Calculated properties

Q: What does B3LYP-D4/C-PCM with no outer waters give for aqueous [CrF(OH)(H2O)4]⁺ (octahedral, quartet)?
A: The O–H distance for the bond involving the most positive hydrogen atom is 0.973 Å, the zero-point energy is 302.9 kJ/mol and the Cr coordination number is 6.

Q: What does r²SCAN + a Boltzmann size-effect model give for L12 Ir3Zr (space group #221) (averaged over orientations, single crystal with fully diffuse surfaces) (remark: not checked against measurements; its bulk resistivity comes from a calculation that missed its lab check)?
A: The resistivity of a 5 nm wide square wire at 295 K is 26.2 micro-ohm cm, the resistivity of a 10 nm wide square wire at 295 K is 17.8 micro-ohm cm, the resistivity of a 20 nm wide square wire at 295 K is 13.4 micro-ohm cm and the resistivity of a 50 nm wide square wire at 295 K is 10.8 micro-ohm cm.

Task: estimate the transition-state theory on optB88-vdW//r²SCAN+rVV10 result for the reaction aniline → NHPh* + H* (by N-H scission, opening one of the surface's Si-O bonds) on OCH3-terminated α-cristobalite SiO2(101) (4.9 OCH3/nm²) (1.63 nm² cell, gas at 10 Pa) (remark: r2SCAN+rVV10 missed its lab check on sticking probabilities; with estimated vibrations).
Answer: log10 of the forward rate constant from the adsorbed state (s⁻¹) at 250 °C -9.7

Task: estimate the scalar-relativistic MP2 result for an isolated pair of neutral Ge and Os atoms (lowest electronic state found, relative to the separate atoms) (remark: not checked against measurements; lacks spin-orbit coupling, which matters here; less sure, as one determinant describes the pair poorly).
Answer: pair interaction energy at an interatomic distance of 1.3 Å 43.34 eV

Task: estimate the PBEsol ΔSCF on r²SCAN+rVV10 geometries result for a surface Ni atom (bonded to 5 Si, and to Cl and Ti of the adsorbate; 0.3 Å above the adsorbate-free surface's top heavy atom) beside reacted TiCl4 (split into Cl3Ti (on Ni and Si) and Cl (on Si)) on bare Pnma-NiSi(010) (shortest cell edge along b) (coverage 0.89 per nm²) (remark: its lab check passed, but had no case like this; the thin slab distorts; the surface is metastable, as it has a lower form; other products may be lower).
Answer: Ni 2p3/2 core-level shift with respect to the substrate line -0.90 eV

Task: estimate the DD-r²SCAN result for Si on Hf's site next to a vacancy of O in HfO2 (space group Pca21) (in its lowest form at each charge) (remark: the supercell may bias an open shell's anisotropy; not checked against measurements).
Answer: lowest diagonal component of the elastic dipole tensor in its principal axes, for charge state +1 and a Fermi level at the valence band edge (positive if it swells the crystal) -25.1 eV, middle eigenvalue of the elastic dipole tensor, charge state +1, EF at the valence band maximum (positive for lattice expansion) -15.0 eV and highest principal component of the elastic dipole tensor, P_max (charge state +1, Fermi level at the valence band maximum, positive for expansion of the host) -3.2 eV

Q: What does B2GP-PLYP-D3(BJ)//ωB97X-D3(BJ) give for dissociative electron ionisation of an isolated CClBr3 molecule into CClBr2⁺, atomic bromine and 2 outgoing electrons (remark: this method's mean absolute error is over its lab check's limit)?
A: The reaction threshold energy from thermochemistry at 0 K is 10.05 eV.

Q: What does r²SCAN give for a Zn atom (bonded to 4 O at 1.95 to 2.06 Å) (the higher in coupling of 2 such) in amorphous In-Ga-Zn oxide (In:Ga:Zn = 2:1:3) (defect-free, quenched sample 1) (remark: such values missed their lab check; a learned potential made the glass)?
A: The ⁶⁷Zn NMR quadrupolar coupling parameter C_Q is 26.7 MHz and the quadrupolar asymmetry parameter ηQ is 0.47.

Task: estimate the LAK on r²SCAN geometries result for a Zn atom (bonded to 3 O at 1.86 to 1.91 Å) in a-InGaZnO4 at a low density of 5.24 g/cm³ (defect-free, quenched sample 8) (remark: such values missed their lab check; a learned potential made the glass).
Answer: ⁶⁷Zn NMR quadrupolar coupling parameter C_Q 55.0 MHz

Q: What does PBEsol ΔSCF on r²SCAN+rVV10 geometries give for a Sn atom (bonded to 4 N, and to 2 Ir of the surface) of intact adsorbed Sn(NMe2)4 on bare (111)-oriented iridium surface (coverage 0.98 per nm²) (remark: its lab check passed, but had no case like this; partly dissociated, with a bond stretched by over 18%; its calibration, in a metal, may not carry over; at best metastable, as a reacted form is lower)?
A: The tin 3d5/2 electron binding energy below the Fermi level after calibration against a single experimental peak is 484.99 eV.

Task: estimate the HSE06 on r²SCAN geometries result for SnO2 (P42/mnm) with Cl on 3.12% of the O sites (1.7×10²¹ cm⁻³) (periodic array of neutral dopants, at the undoped r2SCAN lattice, site symmetry mm2, no spin-orbit coupling) (remark: not checked against measurements; another form is close in energy, and other methods may prefer it).
Answer: electron Fermi energy referenced to the conduction band edge 1.633 eV

Task: estimate the r²SCAN on r²SCAN+rVV10 geometries result for one He atom in amorphous phase of Zr2Al2O7 (at one cell's bottleneck, in a ring of 2 Al, 2 Zr and 4 O atoms, centred 1.61 Å from the nearest atom of the undisturbed glass, closest contact He to O 2.04 Å) (remark: not checked against measurements; a learned potential made the glass; bonds of the glass change).
Answer: activation energy for permeation, from the gas phase to the top of the easiest path through the glass 2.14 eV and percolation barrier for diffusion through the glass, measured from the deepest site 1.97 eV

Q: What does DFT-LDA give for a (111) SrTiO3/CaTiO3 perovskite SL (3 and 1 cation planes in turn, stress-free, space group P1, pseudocubic axes a ≤ b ≤ c) (remark: not checked against measurements; functionals disagree on how polar it is; its symmetry isn't settled; omits the quantum motion that keeps real SrTiO3 non-polar)?
A: The average polar displacement of Ti along a is 0.000 Å, the avg. Ti polar shift ∥ b is 0.052 Å and the average Ti polar off-centering along c is 0.015 Å.

Q: What does DLPNO-CCSD(T)/CBS//B3LYP-D4 plus ωB97M-V/SMD solvation give for the rupture of the Si–N linkage of the Si(NH2)2-NH moiety in a ring-shaped silicon nitride model cluster, Si(NH2)2NH(SiH2NH), by HF in water (3 further explicit waters, etchant at 1 mol/L, associative path) (remark: this method missed its lab check; the change with temperature is unreliable; probably overstates the barrier, as another protonated group would leave first; ωB97M-V's Si-N barriers are far below those from measured etch rates)?
A: The log₁₀(k_TST/s⁻¹) per bond (80 °C, [etchant] = 1 M) is 8.9.

Task: estimate the rev-vdW-DF2 result for an ordered monolayer of the alkyne C20H38 (R-C≡CH → RCC* + ½ H2, R = octadecyl) on bare (110)-oriented tungsten surface (3.54 molecules per nm², 1 per cell) (remark: this kind of calculation missed its lab check).
Answer: monolayer height, measured from the uncoated surface's highest atom to the molecules' highest atom with H omitted 16.6 Å

Q: What does r²SCAN+rVV10 give for a single NH3 molecule on a free-standing h-BN monolayer with a pore formed by removing one six-membered ring and passivating each of the 6 edge atoms with one H (remark: r2SCAN+rVV10 missed its lab check on the few such cases measured; the molecule pulls one of the sheet's atoms from its place; one such state, which may not be the lowest)?
A: The energy relative to the free gas (chemisorbed) is -0.38 eV.

Q: What does transition-state theory on r²SCAN+rVV10 give for the reaction Si-Si + HF → Si-F + H-Si of one molecule with one Si-Si bond in a-SiC:H with 42 at.% H (modeled as Si40C44H60) (at one 2.49 Å bond picked for a low product, with the attacked Si bonded to 1 H, 2 C and 1 Si, and the leaving Si to 3 C and 1 Si at angles of 98°, 107° and 135° to the bond) (remark: not checked against measurements; the glass is a bond-switching model; no tunnelling or back reaction)?
A: The log10 prefactor (s⁻¹, incl. ZPE term, 900 °C) is 12.3.

Task: estimate the HSE06 on r²SCAN geometries result for a Ga atom (bonded to 4 O; 2.97 Å from the defect) at interstitial H (charge -1; as H on metal; nearest metals Zn at 1.6 Å, Zn at 1.7 Å, Zn at 2.9 Å, In at 2.9 Å and Ga at 3.0 Å) in a-InGaZnO (In:Ga:Zn = 5:1:3) (remark: such values missed their lab check; a learned potential made the glass; usually not the lowest form at this charge).
Answer: ⁷¹Ga QCC (C_Q) 16.1 MHz

Task: estimate the scalar-relativistic r²SCAN result for an isolated pair of neutral Mg and Sr atoms (lowest electronic state found).
Answer: highest occupied molecular orbital energy at a separation of 3 Å -3.14 eV, highest occupied molecular orbital energy at a separation of 3.25 Å -3.21 eV, highest occupied molecular orbital energy at a separation of 3.5 Å -3.28 eV and highest occupied molecular orbital energy at a separation of 3.75 Å -3.35 eV

Q: What does r²SCAN+rVV10 give for Hf0.5Zr0.5O2:Ti (Pca2₁, Ti on 12.5% of cation sites) (stress-free, one quasi-random Hf14Zr14Ti4O64 cell, uniform polarization reversal through the tetragonal structure) (remark: the tetragonal structure is distorted)?
A: The average anion displacement during polarization switching, measured against the cations is 0.560 Å and the path-averaged dynamical charge of the anion is -1.97 e.

Q: What does B3LYP-D4/C-PCM give for TS2 for cleavage of the Si–N bond of Si(NH2)3–NHSiH3 (silicon nitride cluster model) by aqueous H3PO4 (3 further explicit waters, etchant at 1 mol/L, associative path; at this point: 2 H transfers)?
A: The Si-N bond distance (bond to the leaving group) is 1.739 Å and the absolute value of the imaginary frequency is 804 cm-1.

Q: What does HSE06 ΔSCF on r²SCAN+rVV10 geometries give for a C atom (bonded to 3 H and C; C-C 1.53 Å) of intact adsorbed AlEt3 on amorphous Al2O3 surface with F at an areal density of 7.2 atoms/nm² (coverage 0.90 per nm²) (remark: not checked against measurements; one small patch, and a learned potential made the glass; the surface is metastable, as it has a lower form; partly dissociated, with a bond stretched by over 18%; a bond of the surface opens)?
A: The C 1s binding energy shift relative to C bonded to 3 H and C in gas-phase AlEt3 is 0.65 eV.

Q: What does r²SCAN+rVV10 give for the reaction C2H4(g) → C2H4* (addition to dangling bonds; one C atom bonds to each site) at an atom of a step's edge and the lower terrace's nearest (bare C and bare Si) on otherwise hydrogen-covered (0001) face of 4H-SiC with bilayer steps (2.62 nm² cell)?
A: The length of the newly formed C-C bond in the product is 1.58 Å and the bond distance of the new C-Si bond in the product state is 1.91 Å.

Task: estimate the r²SCAN result for S_Al at the Σ5 (210)[001] STGB of CsCl-type RuAl (one solute atom per 1.19 nm²) (remark: not checked against measurements; the host has moments that may be an artifact).
Answer: Rice-Wang ΔW_sep per solute, most favorable free-surface site on either side of the fracture (< 0 embrittling) -0.87 eV, work of separation with solute minus that without, per area (solute at the most stable site of either fracture surface) -0.12 J/m^2 and FS segregation energy of the solute from a substitutional site in bulk RuAl, minimum-energy site on either fracture surface (negative = bound) -1.90 eV